Within r2SCAN+rVV10, ZrCl₄ adsorption on fluorinated bixbyite Y₂O₃(111), F coverage 9.3 nm⁻² (undissociated, 0.52 molecules/nm²) (remark: not checked against measurements; one of several forms of this termination) is found to have an adsorption energy (negative if bound) of -2.71 eV.

BCl₃ adsorbed on the hydroxylated (0001) surface of α-Al₂O₃ carrying 5.1 terminal and 5.1 bridging OH per nm² (undissociated, 0.73 molecules/nm²) was studied in r2SCAN+rVV10 (remark: at best metastable, as a reacted form is lower in r2SCAN+rVV10), where its net Bader charge on the adsorbate equals -0.01 e and its vacuum level shift on adsorption equals 0.52 eV.

Within PBEsol, tetragonal (P42/nmc) HfO2 with Se on 3.12% of the anion sites (stress-free, Hf32O62Se2 cell) (remark: not checked against measurements; the tetragonal cell is distorted, and is tetragonal only on average) is found to have a mean optical permittivity of 5.34.

Within r2SCAN, a Ga atom (bonded to 5 O; 2.10 Å from the defect) at an O vacancy (charge 0; the missing O was bonded to 3 Ga; nearest metals Ga at 1.6 Å, Ga at 1.7 Å, Ga at 2.1 Å, Zn at 2.8 Å and Ga at 3.0 Å) in amorphous Ga-Zn oxide (Ga:Zn = 5:1) (remark: not checked against measurements; a learned potential made the glass; with the core hole its sign may differ) is found to have an initial-state Ga 1s binding-energy shift (relative to its element's mean in the defect-free film) of -0.03 eV and an initial-state Ga 1s binding-energy shift (relative to the same atom without the defect) of 0.13 eV.

Within r2SCAN+rVV10//rev-vdW-DF2, the reaction Al(hfac)Cl* → Al(hfac)* + Cl* on Al/Cu-terminated η2-CuAl(001) (axes b < c < a) (hfac: hexafluoroacetylacetonate) (remark: this method puts whole depositions too far uphill) is found to have a reaction energy (each species adsorbed separately) of 0.73 eV.

An O atom (bonded to 2 In and 1 Ga; 3.31 Å from the defect) at interstitial H (charge -1; as a hydroxyl; nearest metals In at 2.5 Å, In at 2.6 Å, In at 2.7 Å, Ga at 2.8 Å and Ga at 3.1 Å) in non-crystalline In-Ga oxide of metal composition In:Ga = 2:1 was studied in HSE06 on r2SCAN geometries (remark: such values missed their lab check; a learned potential made the glass; metals trap two of the electrons, and in HSE06 such forms are almost never as stable as charge +1; includes a lasting rearrangement of the glass), where its quadrupole coupling C_Q of ¹⁷O equals 5.95 MHz.

a substitutional fluorine impurity (F_O) in amorphous In-Ga-Zn-O of composition In:Ga:Zn = 1:1:2 (O site, pre-defect bonds 1.84/1.88 Å to Ga and 1.97 Å to Zn, E_F = E_C, vs. ½F₂ and ½O₂) was studied in DD-PBE0 (remark: a learned potential made the glass; not checked against measurements; one site in one model; includes a lasting rearrangement of the glass), where its formation energy (charge +1) equals -0.34 eV.

The band of the bend of NH bonded to two Si (the higher in wavenumber of 2 such; one mode per cell) at the reacting site before the step O-H* + Hf(NMe2)4 → O-Hf(NMe2)3* + HNMe2 on β-Si₃N₄(0001) (OH: 6.0 nm⁻², NH: 6.0 nm⁻²) (1.5 nm² surface cell) was studied in rev-vdW-DF2 (remark: such values missed their lab check in r2SCAN+rVV10), where its harmonic wavenumber equals 1168 cm-1.

Vacancy-mediated migration of vanadium in cubic ScAl (Pm-3m) (occupying the Al lattice site, associated with a missing Al atom) was studied in r2SCAN (remark: not checked against measurements), where its solute-vacancy binding energy (positive if they attract) equals -0.07 eV.

one Cr atom on free-standing pristine monolayer 1H-MoS₂, at 2% biaxial tension was studied in rev-vdW-DF2 on r2SCAN+rVV10 geometries (remark: not checked against measurements; assumes that the spin changes freely), where its barrier to pass through the sheet from where it lands equals 1.39 eV.

Within harmonic transition-state theory on RPBE//rev-vdW-DF2, the reaction MoH2(EtCp)2* → MoH(EtCp)2* + H* on Mo(110) precovered with 1.7 (EtCp) per nm² (1.75 nm² cell) (remark: may be too fast, as any rise to the separated fragments isn't counted) is found to have a log10 of the reaction probability per collision from the gas (300 °C, if the layer doesn't block it) of -2.2.

Within rev-vdW-DF2, the band of the symmetric Ru-C stretch of CH3 bonded to three Ru (one mode per cell) at the reacting site after the step GaMe3 → GaMe2* + Me* on adsorbate-free Ru(0001) (1.0 nm² surface cell) (remark: the product may have lower forms) is found to have a mean length of the stretching bonds of 2.290 Å.

A substitutional Zr impurity at the Ru site in cubic RuTi (Pm-3m) was studied in PBEsol on r2SCAN geometries (remark: not checked against measurements; may not be converged with the cell's size), where its solution energy (against bulk Zr and bulk Ru) equals 2.60 eV.

Within B3LYP-D4/C-PCM, the third saddle point along the reaction coordinate for Sn–O cleavage by HF₂⁻ in water (SnO₂ modeled as a Sn(OH)F₂-OSn(OH)₃ cluster) (3 further explicit waters, etchant at 1 mol/L, a path on which the metal first binds the new group; at this point: Sn-O forms and Sn-O breaks) is found to have a Sn-O distance (bond to the leaving group) of 2.559 Å, a magnitude of the imaginary frequency of 76 cm-1, a Sn-O distance (forming bond) of 2.359 Å and an angle between the forming bond and the bond to the leaving group of 61 degrees.

Within harmonic transition-state theory on optB88-vdW//rev-vdW-DF2, the reaction SiH3CH3* → CH3* + SiH3* on Si-terminated TaSi2(10-12) precovered with 15.7 F per nm² (1.53 nm² cell) (remark: the same calculation in rev-vdW-DF2 missed its lab check on clean surfaces' barriers; the surface itself rearranges; the layer rearranges into a lower form than its reference; the layer has a lower arrangement that the search missed; the barrier may be too high, as the path starts above the reactants' lowest state; counts from the reactant's rearranged layer; the top may be too high, as its layer is in a higher form than the reactant's; the search may have missed a lower arrangement of the layer; may include a further rebuilding of the surface) is found to have a log10 of the forward rate constant in s⁻¹ (200 °C) of -5.5, a log10 of the forward rate constant in s⁻¹ (300 °C) of -2.5 and a log10 of the forward rate constant in s⁻¹ (400 °C) of -0.4.

P on Te's site next to a vacancy of Te in ZnTe (F-43m) (charge +1, Cs symmetry, local vibrational mode: the 3rd highest of 4, mainly a stretch of Zn-P) was studied in r2SCAN, where its share of the mode's kinetic energy (on the defect's P) equals 0.76, its share of the mode's kinetic energy (on a Zn 2.34 Å from the defect's P) equals 0.17, its share of the mode's kinetic energy (on a Zn 2.27 Å from the defect's P) equals 0.05 and its angle of the motion from a ⟨111⟩ direction (for the defect's P) equals 13 degrees.

A neutral Sb atom on Si's site in biaxially strained H-passivated Si(001)-2×1 (ε = +1.5%) (cell area 2.44 nm²) was studied in HSE06-D3(BJ)//r2SCAN+rVV10 (remark: r2SCAN+rVV10 missed its lab check; a state is metallic, and so sensitive to the k-mesh; its electronic state is in doubt), where its segregation energy from the ninth atomic layer to the top atomic layer (negative if favourable) equals 0.34 eV, its segregation energy from the ninth atomic layer to the second atomic layer (negative if favourable) equals -0.06 eV, its segregation energy from the ninth atomic layer to the third atomic layer (between the dimer rows) (negative if favourable) equals -0.10 eV, its segregation energy from the ninth atomic layer to the third atomic layer (under a dimer row) (negative if favourable) equals 0.07 eV, its segregation energy from the ninth atomic layer to the fourth atomic layer (between the dimer rows) (negative if favourable) equals -0.11 eV and its segregation energy from the ninth atomic layer to the fourth atomic layer (under a dimer row) (negative if favourable) equals 0.09 eV.

An O atom (of a hydroxyl; neighbours In at 2.18 Å (which has 6 O), In at 2.23 Å (5 O), In at 2.32 Å (5 O); H at 0.998 Å; 1.0 Å from the defect) at interstitial H (charge +1; as a hydroxyl; nearest metals In at 2.6 Å, Ga at 2.7 Å, In at 2.7 Å, In at 2.9 Å and In at 3.0 Å) in amorphous indium gallium zinc oxide with an atomic ratio of In:Ga:Zn = 3:1:1 was studied in r2SCAN (remark: such values missed their lab check; a learned potential made the glass), where its quadrupole coupling C_Q of ¹⁷O equals -4.85 MHz and its field-gradient asymmetry η equals 0.62.

Within r2SCAN, a substitutional Al dopant complexed with F in an interstitial position in diamond-cubic Ge (ground-state structure at each charge state q) is found to have a lowest principal value of the elastic dipole (positive if it expands the crystal) (charge -2, Fermi level at the valence band top) of 0.9 eV, a middle principal value of the elastic dipole (positive if it expands the crystal) (charge -2, Fermi level at the valence band top) of 6.9 eV and a highest principal value of the elastic dipole (positive if it expands the crystal) (charge -2, Fermi level at the valence band top) of 6.9 eV.

Within HISS + transition-state theory with r2SCAN prefactors, interstitial H in amorphous In-Ga-Zn oxide (In:Ga:Zn = 1:1:4) (156-atom sample no. 4) (remark: a learned potential made the glass; the activation energy is too high, to judge by measurements) is found to have a log10 of the defect's diffusivity in cm²/s (charge +1, at 100 °C) of -16.4, a log10 of the defect's diffusivity in cm²/s (charge +1, at 200 °C) of -13.2, a log10 of the defect's diffusivity in cm²/s (charge +1, at 300 °C) of -11.2 and a log10 of the defect's diffusivity in cm²/s (charge +1, at 400 °C) of -9.8.

aniline adsorbed on 4H-SiC(000-1), with one H on each top C atom (undissociated, 1.02 molecules/nm²) was studied in r2SCAN+rVV10, where its net Bader charge on the adsorbate equals 0.01 e and its vacuum level shift on adsorption equals 0.27 eV.

A substitutional Ca impurity at the Ga site complexed with a substitutional Ti impurity at the Ga site in beta-Ga₂O₃ (C2/m) (charge +1, spin 1/2, on the Ga site with 6 O at a mean 2.00 Å and the Ga site with 6 O at a mean 2.00 Å, about C1 symmetry, nucleus: O with 2 Ga at 1.91 to 2.07 Å and 1 Ca at 2.30 Å, with the most spin) was studied in r2SCAN on HSE06 geometries, where its quadrupole coupling eQVzz/h of ¹⁷O equals -11.3 MHz and its net spin on the atom (in its Voronoi cell) equals 0.710 electrons.

Co/Pt(111) (single Co adatom, 0.25 ML S) was studied in transition-state theory on r2SCAN+rVV10 (remark: not checked against measurements; the added element's arrangement is assumed), where its rate per path of hopping in the easiest direction (25 °C) equals 1.9e+06 s⁻¹, its rate per path of hopping in the easiest direction (100 °C) equals 3.5e+07 s⁻¹, its rate per path of hopping in the easiest direction (250 °C) equals 9.4e+08 s⁻¹ and its rate per path of hopping in the easiest direction (400 °C) equals 5.9e+09 s⁻¹.

the TiN/o-Hf₀.₅Zr₀.₅O₂/TiN stack in short circuit ((001)-oriented Pca2_1 film, Ti-terminated (111) electrodes) (8 cation planes thick, ordered alloy, rock-salt TiN strained to the film, abrupt single-domain model, polarization relative to cubic fluorite, W in place of the metal of the electrode's first plane at the top interface, polarized toward the top interface) was studied in TASK on r2SCAN+rVV10 geometries (remark: the same calculation in HSE06 missed its lab check), where its electron barrier (interface that the polarization points away from) equals 1.23 eV, its electron barrier (interface that the polarization points toward) equals 1.94 eV, its hole barrier (interface that the polarization points away from) equals 4.12 eV and its hole barrier (interface that the polarization points toward) equals 3.40 eV.